a FeB-type TiSi(010) slab (5.5 Å film) was studied in DFT (PBEsol) (remark: doubtful: it includes the strain energy of another functional's geometry), where its specific surface energy equals 2.14 J m-2.
Within DFT (PBE), the (11-20) surface of LaYO3 (P-3m1) (7.5 Å film) is found to have a calculated lowest direct bandgap of 3.296 eV.
a MnP-type NiGe(100) slab (8.0 Å film) was studied in r²SCAN+rVV10, where its calculated E_gap equals 0.00 eV.
Within DFT (r2SCAN), a neutral Ge interstitial in diamond-cubic Ge (Fd-3m) (32-atom cell) (remark: doubtful: the moment doesn't fit the electron count, so bands are partly filled on this k-mesh) is found to have a M_tot per cell of 1.085 Bohr magnetons and a highest spin moment of any atom of 0.110 Bohr magnetons.
Within DFT (PBEsol), a neutral Ga vacancy (site 3 of 3) in monoclinic InGaTe2 (Pm, #6) (24-atom cell, from the pure elements) (remark: doubtful) is found to have a formation enthalpy of 0.10 eV.
Within r²SCAN+D3(BJ), a Nb atom occupying a Hf lattice site (next to 4 Se and 2 Te) in trigonal Hf2TeSe3 (P-3m1, #164) (12.5% Nb) is found to have a length of lattice vector a of 7.522 angstrom, a lattice parameter c of 6.420 angstrom, a mean dopant–neighbour distance over the 6 closest atoms of 2.697 angstrom and a per-atom volume change ΔV/V0 of -1.953 %.
an alpha-quartz GeO2(0001) slab (P3221, #154) (11.4 Å film) was studied in HSE06@PBE, where its electron affinity χ equals 4.46 eV.
a Pt2Mo-type VNi2(001) slab (Immm, #71) (15.0 Å film) was studied in DFT (r2SCAN), where its DOS near EF (about ±0.2 eV) equals 1.056 states/eV per atom.
Within r²SCAN+rVV10, a Zr atom occupying a Hf lattice site (site 1 of 6) in monoclinic Hf6CN3 (Pm, #6) (8.33% Zr) is found to have a DOS near EF (about ±0.4 eV) of 0.387 states/eV per atom.
A 2D sheet of Al3In2GaSe6 was studied in MS2 (remark: doubtful), where its electron affinity χ equals 3.68 eV.
tetragonal SrAu2As2 (P4/nmm, #129) was studied in revPBE+D3(BJ) (remark: doubtful: it includes the strain energy of another functional's geometry), where its formation energy from the elements equals -0.47 eV per atom.
monoclinic BiSbSeSTe (Cm, #8) was studied in mBJ, where its calculated E_gap equals 1.01 eV.
Within DFT (PBEsol), an orthorhombic Ta2AsP(010) slab (Imm2, #44) (6.8 Å film) is found to have an average nearest-neighbor distance of 2.503 angstrom, a slab thickness between the outermost nuclei of 5.615 angstrom and a separation of the closest pair of atoms of 2.467 angstrom.
The (0001) surface of AgCu3O2 (R-3m) (12.3 Å film) was studied in hybrid DFT (HSE06), where its IP equals 6.18 eV.
Within DFT (PBEsol), a tetragonal SrHfO3(100) slab (8.6 Å film) is found to have a calculated E_gap of 3.72 eV. When bulk SrHfO3 (cubic perovskite, Pm-3m) is measured, the band gap is 6.1 eV.
Pb substituting for In (site 3 of 3) in In3Ga2AlSb6 (P3m1) (1 in 9) was studied in DFT (r2SCAN), where its length of lattice vector a equals 4.517 angstrom, its lattice parameter c equals 22.10 angstrom, its mean dopant–neighbour distance over the 4 closest atoms equals 2.923 angstrom and its per-atom volume change ΔV/V0 equals 1.168 %.